DFT results

* monoclinic ScHfPd4 in C2/m: DFT (r2SCAN) formation energy -0.8 eV per atom
* BiMnSe3 in P21/m: r2SCAN+rVV10 formation energy -0.5 eV per atom
* hexagonal Fe3InSn2 in P6/mmm: DFT (r2SCAN) formation energy 0.1 eV per atom
* orthorhombic Ba2CaInTe5 in Cmc21: r2SCAN+rVV10 formation energy -1.4 eV per atom
* hexagonal FeCoSi in P-62m: DFT (r2SCAN) formation energy -0.3 eV per atom
* tetragonal YRuRhGa2 in I-4m2: DFT (r2SCAN) formation energy -0.7 eV per atom
* Sc6PS3 in P21/m: DFT (r2SCAN) formation energy -1.6 eV per atom
* rhombohedral Y8PTe4S3 in R-3m: r2SCAN+rVV10 formation energy -1.9 eV per atom
* Ba2MnGaTe5 in Cmc21: r2SCAN+rVV10 formation energy -1.1 eV per atom
* rhombohedral Ba2IrCuGa6 in R-3m: DFT (r2SCAN) formation energy -0.5 eV per atom
* tetragonal La2Cu3Ga4Ge in P-4m2: DFT (r2SCAN) formation energy -0.5 eV per atom
* hexagonal Sc6IrGe2 in P-62m: DFT (r2SCAN) formation energy -0.8 eV per atom
* monoclinic Ba2GaBiP in P21/m: r2SCAN+rVV10 formation energy -1.0 eV per atom
* hexagonal Te2Se in P63/mmc: r2SCAN+rVV10 formation energy 0.1 eV per atom
* tetragonal Rh2FeAl in P4/mmm: DFT (r2SCAN) formation energy -0.7 eV per atom
* monoclinic Pd8SnBi2 in C2/m: DFT (r2SCAN) formation energy -0.3 eV per atom
* SrCa6Ag2 in C2/m: DFT (r2SCAN) formation energy -0.1 eV per atom
* hexagonal BaPd2In in P63/mmc: DFT (r2SCAN) formation energy -0.7 eV per atom
* orthorhombic Ba4AgZn3 in Pmm2: DFT (r2SCAN) formation energy -0.2 eV per atom
* rhombohedral Sr3Pt7Zn2 in R-3m: DFT (r2SCAN) formation energy -0.9 eV per atom
* tetragonal ZrCuSn2 in P4/nmm: DFT (r2SCAN) formation energy -0.3 eV per atom
* Ac2O2(CN2) in P-3m1: DFT (r2SCAN) formation energy -2.3 eV per atom
* hexagonal ScMn6Sn2Ge4 in P6/mmm: DFT (r2SCAN) formation energy -0.2 eV per atom
* tetragonal Sr2InMoO6 in I4/mmm: r2SCAN+U formation energy -2.5 eV per atom